{"compound": "Fe₉AlGa₂", "space_group": "Immm", "method": "DFT (PBEsol)", "formation enthalpy [eV/atom]": -0.1}
{"compound": "MgBiO₃", "space_group": "R3", "method": "r2SCAN meta-GGA", "formation enthalpy [eV/atom]": -1.8}
{"compound": "Zr2TaSe5Te", "space_group": "Cm", "method": "r2SCAN+rVV10", "formation enthalpy [eV/atom]": -1.2}
{"compound": "ZrTa₇C₄", "space_group": "P3m1", "method": "r2SCAN meta-GGA", "formation enthalpy [eV/atom]": -0.7}
{"compound": "spinel Mg₂VO₄", "method": "optB88-vdW", "remark": "doubtful: it includes the strain energy of another functional's geometry", "formation enthalpy [eV/atom]": -2.9}
{"compound": "ZrCo₅NiSi₆", "space_group": "Cmm2", "method": "DFT (PBEsol)", "formation enthalpy [eV/atom]": -0.7}
{"compound": "HfZr3Cr2Mn6", "space_group": "R3m", "method": "DFT (PBEsol)", "formation enthalpy [eV/atom]": -0.2}
{"compound": "BaMgS2O8", "space_group": "R-3", "method": "r2SCAN meta-GGA", "formation enthalpy [eV/atom]": -2.3}
{"compound": "TiMoVO₆", "space_group": "P4₂nm", "method": "r2SCAN meta-GGA", "formation enthalpy [eV/atom]": -2.6}
{"compound": "Bi₂Se₃O₁₀", "space_group": "C2/c", "method": "HSE06 hybrid DFT", "formation enthalpy [eV/atom]": -0.9}
{"compound": "CsGaBr4", "space_group": "Pnma", "method": "PET-MAD-S 1.6 (machine-learned potential)", "formation enthalpy [eV/atom]": -1.6}
{"compound": "Ga₂Mg₃Bi₃", "space_group": "Fmmm", "method": "LAK", "remark": "doubtful: it includes the strain energy of another functional's geometry", "formation enthalpy [eV/atom]": 0.2}
{"compound": "La₃Pt₄Ge₂", "space_group": "C2/m", "method": "BLYP", "remark": "doubtful: it includes the strain energy of another functional's geometry", "formation enthalpy [eV/atom]": -1.1}
{"compound": "MoPd₂Ge₃", "space_group": "Pmc2₁", "method": "PET-OMat-S (machine-learned potential)", "formation enthalpy [eV/atom]": -0.3}
{"compound": "Ti2Rh", "space_group": "I4/mmm", "method": "r2SCAN-L", "remark": "doubtful: it includes the strain energy of another functional's geometry", "formation enthalpy [eV/atom]": -0.6}
{"compound": "Pt₃B₂", "space_group": "R3̄c", "method": "DFT (PBEsol)", "formation enthalpy [eV/atom]": -0.2}
{"compound": "Ba₄SrCaO₆", "space_group": "C2/m", "method": "TPSS", "remark": "doubtful: it includes the strain energy of another functional's geometry", "formation enthalpy [eV/atom]": -2.7}
{"compound": "gurimite (Ba₃V₂O₈)", "method": "MS0", "remark": "doubtful: it includes the strain energy of another functional's geometry", "formation enthalpy [eV/atom]": -3.1}
{"compound": "Pt₄NiAl₅", "space_group": "Cmmm", "method": "DFT-LDA", "remark": "doubtful: it includes the strain energy of another functional's geometry", "formation enthalpy [eV/atom]": -0.9}
{"compound": "Y₃Sc₃RhSi₂", "space_group": "P6̄2m", "method": "r2SCAN meta-GGA", "formation enthalpy [eV/atom]": -0.7}
{"compound": "Sn2HgSe3", "space_group": "C2/c", "method": "MS1", "formation enthalpy [eV/atom]": -0.2}
{"compound": "NaBa₄Ta₃O₁₂", "space_group": "Im3̄m", "method": "r2SCAN meta-GGA", "formation enthalpy [eV/atom]": -3.2}
{"compound": "SnTe₂", "space_group": "P3̄m1", "method": "DFT (PBEsol)", "formation enthalpy [eV/atom]": -0.1}
{"compound": "Ta₃NbO₈F₄", "space_group": "Pmm2", "method": "r2SCAN meta-GGA", "formation enthalpy [eV/atom]": -3.2}
{"compound": "MgCd4Se2Te3", "space_group": "R3m", "method": "DFT-LDA", "formation enthalpy [eV/atom]": -0.5}
{"compound": "TeP₂O₆Cl₂", "space_group": "P3̄", "method": "SevenNet-0+D3(BJ) (machine-learned potential)", "formation enthalpy [eV/atom]": -1.6}
{"compound": "ZrAg2In", "space_group": "Fm-3m", "method": "PET-OMAD-S (machine-learned potential)", "formation enthalpy [eV/atom]": -0.2}
{"compound": "HfSe₂", "space_group": "R3̄m", "system": "sheet, 1-layer-thick film", "method": "SCAN", "remark": "doubtful: it includes the strain energy of another functional's geometry", "formation enthalpy [eV/atom]": -1.5}
{"compound": "Ti₄IrAu", "space_group": "P4/mmm", "method": "GAM", "remark": "doubtful: it includes the strain energy of another functional's geometry", "formation enthalpy [eV/atom]": -0.4}
{"compound": "CuAg₄Au₃Al", "space_group": "Cm", "method": "HSE06 hybrid DFT", "formation enthalpy [eV/atom]": -0.1}
{"compound": "MgAgInSeS₂", "space_group": "Cm", "method": "SCAN", "remark": "doubtful: it includes the strain energy of another functional's geometry", "formation enthalpy [eV/atom]": -0.9}
{"compound": "Sr₄Cu₄Si₃Ge₅", "space_group": "Cm", "method": "BLYP", "remark": "doubtful: it includes the strain energy of another functional's geometry", "formation enthalpy [eV/atom]": -0.3}